Calculated properties

Task: estimate the PBE+D3(BJ) result for orthorhombic nickel niobium sulfide NiNb2S5 (space group Cmcm, No. 63) (biaxially strained by -0.75% in the (010) plane).
Answer: distance from Nb to its farthest first-shell neighbor 2.736 Å and strain along the (010) plane normal 0.546 %

Task: estimate the PBEsol result for orthorhombic niobium titanium vanadium silicide NbTiV2Si4 (space group Pmmm, No. 47) (biaxially strained by +1% in the (010) plane).
Answer: distance from Nb to its farthest first-shell neighbor 2.899 Å and strain along the (010) plane normal -1.181 %

Task: estimate the PBEsol result for orthorhombic Sc-Nb-Mo-Fe compound ScNbMo2Fe2 (space group Imm2, No. 44) (-1% strain applied along the [010] axis).
Answer: distance from Nb to its farthest first-shell neighbor 3.111 Å and strain averaged over the two transverse directions 0.297 %

Q: What does r2SCAN give for monoclinic niobium tungsten oxide Nb3WO8 (space group P2/m, No. 10) (biaxially strained by -2% in the (001) plane)?
A: The distance from Nb to its farthest first-shell neighbor is 2.077 Å and the strain along the (001) plane normal is 2.172 %.

Q: What does PBE give for NbTi3O8 (space group C2/m) (+2.4% biaxial strain in the (001) plane)?
A: The distance from Nb to its farthest first-shell neighbor is 2.027 Å and the strain along the (001) plane normal is -2.869 %.

Task: estimate the PBE result for orthorhombic niobium molybdenum vanadium oxide NbMoV2O8 (space group Pmmm, No. 47) (biaxially strained by +0.8% in the (001) plane).
Answer: distance from Nb to its farthest first-shell neighbor 2.002 Å and strain along the (001) plane normal -0.366 %

Q: What does PBE give for orthorhombic tantalum niobium nitride TaNbN2 (space group Imm2, No. 44) (+1% strain applied along the [001] axis)?
A: The distance from Nb to its farthest first-shell neighbor is 2.245 Å and the strain averaged over the two transverse directions is -0.210 %.

Q: What does PBEsol give for monoclinic niobium titanium nitride Nb5Ti3N8 (space group P2/m, No. 10) (-3% strain applied along the [010] axis)?
A: The distance from Nb to its farthest first-shell neighbor is 2.212 Å and the strain averaged over the two transverse directions is 0.992 %.

Task: estimate the PBEsol result for orthorhombic vanadium niobium sulfide VNbS4 (space group Cmmm, No. 65) (at 4 GPa).
Answer: distance from Nb to its farthest first-shell neighbor 2.445 Å and relative change in volume ΔV/V0 -3.208 %

Task: estimate the PBEsol result for orthorhombic tantalum niobium carbide TaNb3C4 (space group Pmm2, No. 25) (biaxially strained by +3.6% in the (100) plane).
Answer: distance from Nb to its farthest first-shell neighbor 2.403 Å and strain along the (100) plane normal -2.017 %

Task: estimate the PBEsol result for orthorhombic tantalum niobium oxide TaNbO4 (space group Cmmm, No. 65) (at 2.5 GPa).
Answer: distance from Nb to its farthest first-shell neighbor 2.067 Å and relative change in volume ΔV/V0 -0.933 %

Task: estimate the PBEsol result for NbSn2 (space group Fddd) (+2.4% uniaxial strain along [001]).
Answer: distance from Nb to its farthest first-shell neighbor 2.971 Å and strain averaged over the two transverse directions -0.561 %

Task: estimate the r2SCAN result for orthorhombic CN3Nb2V2 (space group Imm2, No. 44) (-1.5% strain applied along the [001] axis).
Answer: distance from Nb to its farthest first-shell neighbor 2.203 Å and strain averaged over the two transverse directions 0.361 %

Q: What does PBE give for monoclinic tantalum niobium oxide TaNbO5 (space group C2/m, No. 12) (-1% strain applied along the [010] axis)?
A: The distance from Nb to its farthest first-shell neighbor is 2.244 Å and the strain averaged over the two transverse directions is 0.210 %.

Q: What does PBE+D3(BJ) give for monoclinic tantalum niobium selenide TaNb2Se6 (space group C2/m, No. 12) (biaxially strained by -3% in the (001) plane)?
A: The distance from Nb to its farthest first-shell neighbor is 2.633 Å and the strain along the (001) plane normal is 1.803 %.

Task: estimate the PBEsol result for T1-phase sodium metaniobate (space group Cmcm, No. 63).
Answer: distance from Nb to its farthest first-shell neighbor 1.979 Å

Q: What does PBE give for monoclinic yttrium tantalum niobium oxide Y2TaNbO8 (space group P2, No. 3) (+3% strain applied along the [010] axis)?
A: The distance from Nb to its farthest first-shell neighbor is 1.994 Å and the strain averaged over the two transverse directions is -0.564 %.

Q: What does PBE+D3(BJ) give for NbMoSn2S8 (space group Pmm2) (+2.25% biaxial strain in the (010) plane)?
A: The distance from Nb to its farthest first-shell neighbor is 2.487 Å and the strain along the (010) plane normal is -1.328 %.

Q: What does r2SCAN give for Nb2AsP (space group Cc) (-1.6% biaxial strain in the (001) plane)?
A: The distance from Nb to its farthest first-shell neighbor is 2.610 Å and the strain along the (001) plane normal is 1.643 %.

Task: estimate the PBE result for monoclinic vanadium tantalum niobium oxide V2TaNbO8 (space group C2/m, No. 12) (-3% strain applied along the [100] axis).
Answer: distance from Nb to its farthest first-shell neighbor 2.017 Å and strain averaged over the two transverse directions 1.103 %

Task: estimate the PBE+D3(BJ) result for monoclinic niobium oxydiiodide (NbOI2) (space group C2, No. 5) (-1% strain applied along the [001] axis).
Answer: distance from Nb to its farthest first-shell neighbor 2.041 Å and strain averaged over the two transverse directions 0.275 %

Q: What does PBEsol give for monoclinic Ir4Mo2NbSi4Ta (space group Pm, No. 6) (biaxially strained by -0.8% in the (001) plane)?
A: The distance from Nb to its farthest first-shell neighbor is 3.344 Å and the strain along the (001) plane normal is 0.642 %.

Task: estimate the PBE result for orthorhombic Nb-V compound NbV (space group Cmmm, No. 65) (biaxially strained by -2.4% in the (010) plane).
Answer: distance from Nb to its farthest first-shell neighbor 3.167 Å and strain along the (010) plane normal 2.798 %

Task: estimate the PBEsol result for Li2TaNbO6 (space group Amm2) (+0.75% biaxial strain in the (100) plane).
Answer: distance from Nb to its farthest first-shell neighbor 1.976 Å and strain along the (100) plane normal -0.371 %

Task: estimate the r2SCAN result for orthorhombic CNNbTa (space group Pmm2, No. 25) (+2% strain applied along the [010] axis).
Answer: distance from Nb to its farthest first-shell neighbor 2.269 Å and strain averaged over the two transverse directions -0.425 %

Q: What does PBE give for monoclinic niobium cobalt aluminum sulfide Nb2CoAlS2 (space group Pm, No. 6) (-0.5% strain applied along the [100] axis)?
A: The distance from Nb to its farthest first-shell neighbor is 2.797 Å and the strain averaged over the two transverse directions is 0.119 %.

Q: What does PBEsol give for monoclinic hafnium zirconium niobium oxide HfZrNb2O8 (space group Pm, No. 6) (-1.5% strain applied along the [001] axis)?
A: The distance from Nb to its farthest first-shell neighbor is 2.191 Å and the strain averaged over the two transverse directions is 0.524 %.

Q: What does PBE give for Ta3NbC4 (space group Pmm2) (+1.5% uniaxial strain along [001])?
A: The distance from Nb to its farthest first-shell neighbor is 2.299 Å and the strain averaged over the two transverse directions is -0.305 %.